DFT results

Ag32Sn7IrSe32 [Cm]
functional: r2SCAN+rVV10
V/N: 24.0 Å3/atom

tetragonal InLa5Se4(001) slab [I4/m]
functional: r2SCAN+rVV10
WF: 2.82 eV

Rh3Te4 [C2/m]
functional: r2SCAN
total magnetic moment per atom: 0.00 μB per atom

Cu3PSe2S2 [Pmn21]
functional: r2SCAN with spin-orbit coupling
VBM spin splitting (r2SCAN): 7 meV
r²SCAN linear spin-splitting constant α_VBM: 0.10 eV Å
Rashba character of the spin texture around the valence band maximum in r²SCAN: 76 %
proportion of spin along one axis at the top of the valence band (r2SCAN meta-GGA): 93 %
overall uniaxial spin fraction at the valence band maximum in r²SCAN: 93 %

orthorhombic VLi3O4 [Pmn2_1]
functional: r2SCAN
ρ_calc: 2.68 g cm⁻³
energy above the lowest-energy combination of other phases: -155 meV atom⁻¹
atomization energy per atom: 5.14 eV per atom

orthorhombic CdCa2Sb2 [Pnma], neutral Vac_Ca center, Ca-rich growth conditions
functional: r2SCAN
defect formation energy: 2.96 eV

triclinic SnIn5Sb3Te [P1]
functional: r2SCAN+rVV10
theoretical min. direct gap: 0.08 eV

MgAl2S4 [R-3m]
functional: rev-vdW-DF2
formation energy: -1.26 eV per atom